Computed values

Q: What does r²SCAN with spin–orbit coupling give for Li3NdSb2 (space group #164) (remark: The undoped crystal's own electrons and holes change the coefficient by 10 μV/K or more up to 10¹⁹ per cm³ at 300 K, up to 10²⁰ at 600 K and up to 10²⁰ at 900 K, and the second set's often at heavier doping and lower temperature too. Those values, of which some even have their sign reversed, hang on the overlap, and on giving electrons and holes the same relaxation time. r2SCAN can close a real gap. In the DFT code and without spin-orbit coupling, HSE06 gives these bands a gap of 0.07 eV)?
A: The intrinsic S at 300 K is -38 μV K⁻¹, the intrinsic S at 600 K is -36 μV K⁻¹ and the intrinsic S at 900 K is -31 μV K⁻¹.